Computed values

trigonal ordered Ge0.25Si0.75O2 in P312 (ordered P312 structure with 50% unlike-atom pairs) was studied in rigid-ion Morse (force field), where its energy relative to the P3 order equals -0.056 meV/atom.